Simulation summary

r²SCAN+rVV10 gives Mg2Pt5Si3 [Cmc21] an equilibrium crystal shape (ECS) elongation of 1.07, a Wulff shape flatness of 1.01, an area fraction of the dominant facet family in the Wulff shape of 26 %, a Wulff-averaged surface energy of 1.497 J/m2, a ΔE_f (5 nm particle) of -0.572 eV atom⁻¹ and a Wulff crystal sphericity of 0.96.
r²SCAN+rVV10 gives ScGa2 [Cmmm] (remark: with most of the surface rearranged) an equilibrium crystal shape (ECS) elongation of 1.03, a Wulff shape flatness of 1.16, an area fraction of the dominant facet family in the Wulff shape of 21 %, a Wulff-averaged surface energy of 1.37 J/m2, a ΔE_f (5 nm particle) of -0.404 eV atom⁻¹ and a Wulff crystal sphericity of 0.95.
DFT-r2SCAN predicts that Zr4Os2N [Fd-3m] has an equilibrium crystal shape (ECS) elongation of 1, a Wulff shape flatness of 1, a Wulff-averaged surface energy of 2.307 J/m2, a ΔE_f (5 nm particle) of -0.619 eV atom⁻¹ and a Wulff crystal sphericity of 0.99.
DFT-r2SCAN gives MoGe2 [P6222] an equilibrium crystal shape (ECS) elongation of 1.05, a Wulff shape flatness of 1, an area fraction of the dominant facet family in the Wulff shape of 47 %, a Wulff-averaged surface energy of 1.313 J/m2, a ΔE_f (5 nm particle) of 0.103 eV atom⁻¹ and a Wulff crystal sphericity of 0.96.
DFT-r2SCAN predicts that GdLu3S6 [P21/m] has an equilibrium crystal shape (ECS) elongation of 1.1, a Wulff shape flatness of 1.13, an area fraction of the dominant facet family in the Wulff shape of 26 %, a Wulff-averaged surface energy of 0.74 J/m2, a ΔE_f (5 nm particle) of -2.199 eV atom⁻¹ and a Wulff crystal sphericity of 0.90.
r²SCAN+rVV10 predicts that Sc7Si2Te2 [Imm2] has an equilibrium crystal shape (ECS) elongation of 1.25, a Wulff shape flatness of 1.09, an area fraction of the dominant facet family in the Wulff shape of 27 %, a Wulff-averaged surface energy of 1.16 J/m2, a ΔE_f (5 nm particle) of -0.684 eV atom⁻¹ and a Wulff crystal sphericity of 0.95.
DFT-r2SCAN predicts that CaGaN [P4/nmm] has an equilibrium crystal shape (ECS) elongation of 1.45, a Wulff shape flatness of 1, an area fraction of the dominant facet family in the Wulff shape of 74 %, a Wulff-averaged surface energy of 0.70 J/m2, a ΔE_f (5 nm particle) of -0.757 eV atom⁻¹ and a Wulff crystal sphericity of 0.80.
DFT-r2SCAN predicts that Zr3Co8Cu [R3m] has an equilibrium crystal shape (ECS) elongation of 1, a Wulff shape flatness of 1.01, a Wulff-averaged surface energy of 2.30 J/m2, a ΔE_f (5 nm particle) of 0.066 eV atom⁻¹ and a Wulff crystal sphericity of 0.98.
r²SCAN+rVV10 predicts that Ag2ZnSnTe3S [Cm] has an equilibrium crystal shape (ECS) elongation of 1.05, a Wulff shape flatness of 1.002, an area fraction of the dominant facet family in the Wulff shape of 20 %, a Wulff-averaged surface energy of 0.43 J/m2, a ΔE_f (5 nm particle) of -0.165 eV atom⁻¹ and a Wulff crystal sphericity of 0.95.
DFT-r2SCAN gives Mn3Pt5 [Cmmm] an equilibrium crystal shape (ECS) elongation of 1.01, a Wulff shape flatness of 1, a Wulff-averaged surface energy of 1.89 J/m2, a ΔE_f (5 nm particle) of -0.416 eV atom⁻¹ and a Wulff crystal sphericity of 0.93.
r²SCAN+rVV10 gives Sc5Se8 [C2/m] (remark: with most of the surface rearranged) an equilibrium crystal shape (ECS) elongation of 1.03, a Wulff shape flatness of 1.077, an area fraction of the dominant facet family in the Wulff shape of 20 %, a Wulff-averaged surface energy of 0.59 J/m2, a ΔE_f (5 nm particle) of -1.709 eV atom⁻¹ and a Wulff crystal sphericity of 0.95.
DFT-r2SCAN gives Rh5Pt2 [I4/mmm] an equilibrium crystal shape (ECS) elongation of 1, a Wulff shape flatness of 1.21, a Wulff-averaged surface energy of 2.14 J/m2, a ΔE_f (5 nm particle) of 0.232 eV atom⁻¹ and a Wulff crystal sphericity of 0.94.
DFT-r2SCAN gives CoSb2O6 [P42/mnm] an equilibrium crystal shape (ECS) elongation of 1.18, a Wulff shape flatness of 1, an area fraction of the dominant facet family in the Wulff shape of 54 %, a Wulff-averaged surface energy of 1.35 J/m2, a ΔE_f (5 nm particle) of -1.394 eV atom⁻¹ and a Wulff crystal sphericity of 0.94.
r²SCAN+rVV10 gives PbLa2Te4 [I-42d] an equilibrium crystal shape (ECS) elongation of 1, a Wulff shape flatness of 1.018, an area fraction of the dominant facet family in the Wulff shape of 45 %, a Wulff-averaged surface energy of 0.53 J/m2, a ΔE_f (5 nm particle) of -1.315 eV atom⁻¹ and a Wulff crystal sphericity of 0.95.
DFT-r2SCAN gives TaRuB [Pmma] an equilibrium crystal shape (ECS) elongation of 1.03, a Wulff shape flatness of 1.01, an area fraction of the dominant facet family in the Wulff shape of 39 %, a Wulff-averaged surface energy of 2.961 J/m2, a ΔE_f (5 nm particle) of -0.389 eV atom⁻¹ and a Wulff crystal sphericity of 0.95.
DFT-r2SCAN predicts that CrB-type VB [Cmcm] has an equilibrium crystal shape (ECS) elongation of 1.05, a Wulff shape flatness of 1.03, an area fraction of the dominant facet family in the Wulff shape of 53 %, a Wulff-averaged surface energy of 3.767 J/m2, a ΔE_f (5 nm particle) of -0.647 eV atom⁻¹ and a Wulff crystal sphericity of 0.93.
r²SCAN+rVV10 predicts that Sc3SbTe2 [Immm] has an equilibrium crystal shape (ECS) elongation of 1, a Wulff shape flatness of 1.02, a Wulff-averaged surface energy of 0.602 J/m2, a ΔE_f (5 nm particle) of -1.130 eV atom⁻¹ and a Wulff crystal sphericity of 0.82.
r²SCAN+rVV10 gives HgAs2 [P-3m1] an equilibrium crystal shape (ECS) elongation of 1, a Wulff shape flatness of 2.06, an area fraction of the dominant facet family in the Wulff shape of 40 %, a Wulff-averaged surface energy of 0.32 J/m2 and a ΔE_f (5 nm particle) of 0.113 eV atom⁻¹.
r²SCAN+rVV10 gives hexagonal ZrO [P-62m] an equilibrium crystal shape (ECS) elongation of 1, a Wulff shape flatness of 1.118, an area fraction of the dominant facet family in the Wulff shape of 57 %, a Wulff-averaged surface energy of 1.98 J/m2, a ΔE_f (5 nm particle) of -2.769 eV atom⁻¹ and a Wulff crystal sphericity of 0.93.
r²SCAN+rVV10 gives TbPdIn [P-62m] an equilibrium crystal shape (ECS) elongation of 1, a Wulff shape flatness of 1.069, an area fraction of the dominant facet family in the Wulff shape of 46 %, a Wulff-averaged surface energy of 1.42 J/m2, a ΔE_f (5 nm particle) of -0.687 eV atom⁻¹ and a Wulff crystal sphericity of 0.96.
r²SCAN+rVV10 gives Hg5Te4S [R3m] an equilibrium crystal shape (ECS) elongation of 1.1, a Wulff shape flatness of 1, an area fraction of the dominant facet family in the Wulff shape of 54 %, a Wulff-averaged surface energy of 0.239 J/m2, a ΔE_f (5 nm particle) of -0.078 eV atom⁻¹ and a Wulff crystal sphericity of 0.90.
DFT-r2SCAN gives Ti3B3N [Cmcm] an equilibrium crystal shape (ECS) elongation of 1.02, a Wulff shape flatness of 1.18, an area fraction of the dominant facet family in the Wulff shape of 55 %, a Wulff-averaged surface energy of 2.46 J/m2, a ΔE_f (5 nm particle) of -1.098 eV atom⁻¹ and a Wulff crystal sphericity of 0.876.
DFT-r2SCAN gives LiSc2O3 [Cmmm] an equilibrium crystal shape (ECS) elongation of 1.04, a Wulff shape flatness of 1.023, a Wulff-averaged surface energy of 1.15 J/m2, a ΔE_f (5 nm particle) of -3.108 eV atom⁻¹ and a Wulff crystal sphericity of 0.85.
r²SCAN+rVV10 gives bixbyite Lu2O3 an equilibrium crystal shape (ECS) elongation of 1, a Wulff shape flatness of 1, a Wulff-averaged surface energy of 1.354 J/m2, a ΔE_f (5 nm particle) of -3.751 eV atom⁻¹ and a Wulff crystal sphericity of 0.85.
r²SCAN+U gives KNa2FeO3 [Pnma] an equilibrium crystal shape (ECS) elongation of 1.27, a Wulff shape flatness of 1.077, an area fraction of the dominant facet family in the Wulff shape of 30 %, a Wulff-averaged surface energy of 0.79 J/m2, a ΔE_f (5 nm particle) of -1.606 eV atom⁻¹ and a Wulff crystal sphericity of 0.93.
DFT-r2SCAN gives Hf2Ga2Al [Fdd2] an equilibrium crystal shape (ECS) elongation of 1.09, a Wulff shape flatness of 1.03, an area fraction of the dominant facet family in the Wulff shape of 23 %, a Wulff-averaged surface energy of 1.831 J/m2, a ΔE_f (5 nm particle) of -0.319 eV atom⁻¹ and a Wulff crystal sphericity of 0.97.
DFT-r2SCAN gives Cu6Zn2Ge [P-1] an equilibrium crystal shape (ECS) elongation of 1.08, a Wulff shape flatness of 1.102, an area fraction of the dominant facet family in the Wulff shape of 27 %, a Wulff-averaged surface energy of 1.15 J/m2, a ΔE_f (5 nm particle) of 0.094 eV atom⁻¹ and a Wulff crystal sphericity of 0.90.
DFT-r2SCAN gives Zr6Ni2N [C2/m] an equilibrium crystal shape (ECS) elongation of 1.01, a Wulff shape flatness of 1.02, an area fraction of the dominant facet family in the Wulff shape of 26.9 %, a Wulff-averaged surface energy of 1.89 J/m2, a ΔE_f (5 nm particle) of -0.405 eV atom⁻¹ and a Wulff crystal sphericity of 0.95.
r²SCAN+rVV10 predicts that NbIn [I4/mmm] has an equilibrium crystal shape (ECS) elongation of 1.18, a Wulff shape flatness of 1, an area fraction of the dominant facet family in the Wulff shape of 20 %, a Wulff-averaged surface energy of 1.599 J/m2, a ΔE_f (5 nm particle) of 0.210 eV atom⁻¹ and a Wulff crystal sphericity of 0.96.
r²SCAN+rVV10 predicts that LiSrIn4 [Immm] (remark: with most of the surface rearranged) has an equilibrium crystal shape (ECS) elongation of 1, a Wulff shape flatness of 1.007, an area fraction of the dominant facet family in the Wulff shape of 28 %, a Wulff-averaged surface energy of 0.76 J/m2, a ΔE_f (5 nm particle) of -0.266 eV atom⁻¹ and a Wulff crystal sphericity of 0.96.
r²SCAN+rVV10 predicts that YZr4N4 [I4/m] has an equilibrium crystal shape (ECS) elongation of 1.05, a Wulff shape flatness of 1, an area fraction of the dominant facet family in the Wulff shape of 53 %, a Wulff-averaged surface energy of 1.808 J/m2, a ΔE_f (5 nm particle) of -1.584 eV atom⁻¹ and a Wulff crystal sphericity of 0.85.
DFT-r2SCAN gives V5Mn4Os [P4/mmm] an equilibrium crystal shape (ECS) elongation of 1, a Wulff shape flatness of 1.06, a Wulff-averaged surface energy of 2.43 J/m2, a ΔE_f (5 nm particle) of 0.002 eV atom⁻¹ and a Wulff crystal sphericity of 0.95.